cubic BN, manganese-for-boron substitution, M_tot = 3 μ_B at q = +1, M_tot = 4 μ_B at q = 0, metastable state at q = +1 / HISS + one-dimensional multiphonon theory with HSE06 coupling (remark: from an extrapolated curve; such values missed their lab check badly, and real capture can be far faster) / direct multiphonon hole capture cross-section at 300 K, charge state 0: 4e-18 cm²
Si, aluminum–platinum complex (Al_{Si}–Pt_{Si}), total spin moment of 0 μB in the +1 charge state and 1 μB in the 0 charge state / HSE06 + one-dimensional multiphonon theory (remark: such values missed their lab check badly, and real capture can be far faster) / direct multiphonon hole capture cross-section at 300 K, charge state 0: 2.1e-15 cm² / direct multiphonon hole capture cross-section at 150 K, charge state 0: 2.3e-16 cm² / direct multiphonon hole capture cross-section at 450 K, charge state 0: 5.1e-15 cm² / nonradiative hole capture coefficient at 300 K, direct multiphonon emission, for a centre initially in charge state 0: 3.2e-08 cm³/s / Ea(σp) near 300 K, q = 0 before capture: 0.07 eV
bixbyite In2O3 (Ia-3), As on O's site, net spin 1 μB at charge +4 and 0 μB at charge +3 / r²SCAN + one-dimensional multiphonon theory with HSE06 coupling (remark: it has rearranged away from the named sites; one charge is never the lowest (negative U); from an extrapolated curve; such values missed their lab check badly, and real capture can be far faster) / electron capture cross-section σn at 300 K via direct multiphonon emission, defect charge q = +4 before capture: 6.1e-14 cm²
monoclinic HfO2 (#14), vacancy–vacancy complex (Vac_{Hf}–Vac_{O}), 3-fold Hf-coordinated O site, mean distance 2.08 Å, total magnetic moment 0 μB for q = -2 and 1 μB for q = -3, metastable configuration for q = -3 / r²SCAN + one-dimensional multiphonon theory with HSE06 coupling (remark: such values missed their lab check badly, and real capture can be far faster) / electron capture cross-section σn at 300 K via direct multiphonon emission, defect charge q = -2 before capture: 4.1e-23 cm²
θ-Al2O3 (#12), aluminum vacancy defect, at the Al site with 4 O neighbors (average distance 1.77 Å), spin moment 1 μB in the -2 charge state and 0 μB in the -3 charge state / HSE06 + one-dimensional multiphonon theory (remark: an unsure charge correction; from an extrapolated curve; near or past the s-wave limit, so it only shows fast capture; such values missed their lab check badly, and real capture can be far faster) / direct multiphonon hole capture cross-section at 300 K, charge state -3: 2.5e-14 cm² / direct multiphonon hole capture cross-section at 150 K, charge state -3: 3.7e-14 cm² / direct multiphonon hole capture cross-section at 450 K, charge state -3: 2.7e-14 cm² / nonradiative hole capture coefficient at 300 K, direct multiphonon emission, for a centre initially in charge state -3: 1.1e-07 cm³/s / Ea(σp) near 300 K, q = -3 before capture: 0.00 eV
zinc-blende GaAs (F-43m), Se on As's site next to interstitial H, net spin 0 μB at charge +2 and 1 μB at charge +1, in a metastable form at charge +1 / DD-r²SCAN + one-dimensional multiphonon theory with HSE06 coupling (remark: one charge is never the lowest (negative U); the pair isn't bound at some charges; such values missed their lab check badly, and real capture can be far faster) / direct multiphonon hole capture cross-section at 300 K, charge state +1: 1.7e-19 cm²
4H-SiC (#186), boron–magnesium complex (B_{Si}–Mg_{Si}), Si_k–Si_k site pair, M(q = -2) = 1 μ_B, M(q = -3) = 0 μ_B, with the q = -3 state metastable / DD-r²SCAN + one-dimensional multiphonon theory with HSE06 coupling (remark: the pair isn't bound at some charges; such values missed their lab check badly, and real capture can be far faster) / electron capture cross-section σn at 300 K via direct multiphonon emission, defect charge q = -2 before capture: 2.7e-21 cm²
ZnGaInO4 (#10), aluminum–vacancy complex (Al_{Zn}–Vac_{Zn}), cation-ordered structure, total magnetic moment 1 μB for q = 0 and 0 μB for q = -1 / r²SCAN + one-dimensional multiphonon theory with HSE06 coupling (remark: one charge is never the lowest (negative U); such values missed their lab check badly, and real capture can be far faster) / electron capture cross-section σn at 300 K via direct multiphonon emission, defect charge q = 0 before capture: 4.5e-22 cm²
GaN, germanium–manganese complex (Ge_{Ga}–Mn_{Ga}), total spin moment of 4 μB in the +1 charge state and 5 μB in the 0 charge state / DD-r²SCAN + one-dimensional multiphonon theory with HSE06 coupling (remark: other routes probably dominate; such values missed their lab check badly, and real capture can be far faster) / electron capture cross-section σn at 300 K via direct multiphonon emission, defect charge q = +1 before capture: 2.9e-22 cm²
beta-Ga2O3, nitrogen–vacancy complex (N_{O}–Vac_{O}), on O bonded to 4 Ga at 2.01 Å on average and O bonded to 4 Ga at 2.01 Å on average, magnetization 1 μB per cell at charge +2 and 0 μB per cell at charge +1, not the lowest-energy form at charge +2 / r²SCAN + one-dimensional multiphonon theory with HSE06 coupling (remark: other routes probably dominate; depends on where the coupling is taken; such values missed their lab check badly, and real capture can be far faster) / electron capture cross-section σn at 300 K via direct multiphonon emission, defect charge q = +2 before capture: 1.4e-17 cm²
anatase TiO2 (#141), iron-for-titanium substitution, total spin moment of 4 μB in the 0 charge state and 5 μB in the -1 charge state / HISS + one-dimensional multiphonon theory with HSE06 coupling (remark: the host also self-traps holes; from an extrapolated curve; other routes probably dominate; such values missed their lab check badly, and real capture can be far faster) / direct multiphonon hole capture cross-section at 300 K, charge state -1: 5.7e-17 cm²
ZnO, arsenic-for-oxygen substitution, total spin moment of 1 μB in the +4 charge state and 0 μB in the +3 charge state / r²SCAN + one-dimensional multiphonon theory with HSE06 coupling (remark: it has rearranged away from the named sites; one charge is never the lowest (negative U); the same atoms are lower as another defect; an unsure charge correction; one charge would lose its carrier to a band; from an extrapolated curve; other routes probably dominate; such values missed their lab check badly, and real capture can be far faster) / electron capture cross-section σn at 300 K via direct multiphonon emission, defect charge q = +4 before capture: 3.2e-16 cm²
quartz (SiO2) (#154), phosphorus–tin complex (P_{Si}–Sn_{Si}), M_tot = 1 μ_B at q = 0, M_tot = 0 μ_B at q = -1, metastable state at q = 0 / r²SCAN + one-dimensional multiphonon theory with HSE06 coupling (remark: one vibration describes it poorly; other routes probably dominate; such values missed their lab check badly, and real capture can be far faster) / direct multiphonon hole capture cross-section at 300 K, charge state -1: 1.7e-24 cm²
antiferrodistortive TiSrO3, copper-for-titanium substitution, total spin moment of 0 μB in the +1 charge state and 1 μB in the 0 charge state / r²SCAN + one-dimensional multiphonon theory with HSE06 coupling (remark: depends on the cell's size; may include a distortion of the host itself; such values missed their lab check badly, and real capture can be far faster) / direct multiphonon hole capture cross-section at 300 K, charge state 0: 2.4e-16 cm²
CdTe, cadmium vacancy defect, total spin moment of 1 μB in the -1 charge state and 0 μB in the -2 charge state / DD-r²SCAN + one-dimensional multiphonon theory with HSE06 coupling (remark: one charge is never the lowest (negative U); from an extrapolated curve; such values missed their lab check badly, and real capture can be far faster) / direct multiphonon hole capture cross-section at 300 K, charge state -2: 9.3e-15 cm²
AlN, phosphorus-for-aluminum substitution, M_tot = 1 μ_B at q = +1, M_tot = 0 μ_B at q = 0, metastable state at q = 0 / r²SCAN + one-dimensional multiphonon theory with HSE06 coupling (remark: one charge is never the lowest (negative U); the carrier changes its orbital on the way; one vibration describes it poorly; from an extrapolated curve; such values missed their lab check badly, and real capture can be far faster) / electron capture cross-section σn at 300 K via direct multiphonon emission, defect charge q = +1 before capture: 6.4e-14 cm²
rutile SnO2 (P42/mnm), Mg on Sn's site, net spin 1 μB at charge -1 and 0 μB at charge -2 / r²SCAN + one-dimensional multiphonon theory with HSE06 coupling (remark: from an extrapolated curve; near or past the s-wave limit, so it only shows fast capture; such values missed their lab check badly, and real capture can be far faster) / direct multiphonon hole capture cross-section at 300 K, charge state -2: 2.7e-13 cm²
β-Si3N4, hafnium–vacancy complex (Hf_{Si}–Vac_{N}), 3-fold Si-coordinated N site, mean distance 1.74 Å, total magnetic moment 0 μB for q = -1 and 1 μB for q = -2, metastable configuration for q = -1 / HISS + one-dimensional multiphonon theory with HSE06 coupling (remark: depends on where the coupling is taken; such values missed their lab check badly, and real capture can be far faster) / electron capture cross-section σn at 300 K via direct multiphonon emission, defect charge q = -1 before capture: 2.8e-19 cm²
C-type Y2O3, nickel-for-yttrium substitution, at the Y site with 6 O neighbors (average distance 2.28 Å), spin moment 1 μB in the 0 charge state and 2 μB in the -1 charge state / HISS + one-dimensional multiphonon theory with HSE06 coupling (remark: the host also self-traps holes; from an extrapolated curve; near or past the s-wave limit, so it only shows fast capture; such values missed their lab check badly, and real capture can be far faster) / direct multiphonon hole capture cross-section at 300 K, charge state -1: 8e-15 cm²
rhombohedral perovskite AlLaO3, chromium-for-aluminum substitution, total spin moment of 2 μB in the +1 charge state and 3 μB in the 0 charge state / DD-r²SCAN + one-dimensional multiphonon theory with HSE06 coupling (remark: the carrier changes its orbital on the way; from an extrapolated curve; depends on where the coupling is taken; such values missed their lab check badly, and real capture can be far faster) / direct multiphonon hole capture cross-section at 300 K, charge state 0: 1.2e-16 cm²
ordered Hf0.5Zr0.5O2 (#7), lanthanum–vacancy complex (La_{Zr}–Vac_{O}), on the O sublattice with 1 Hf and 2 Zr neighbours, average bond length 2.11 Å, total magnetization 0 μB for q = +1 and 1 μB for q = 0 / HISS + one-dimensional multiphonon theory with HSE06 coupling (remark: such values missed their lab check badly, and real capture can be far faster) / electron capture cross-section σn at 300 K via direct multiphonon emission, defect charge q = +1 before capture: 4.3e-15 cm²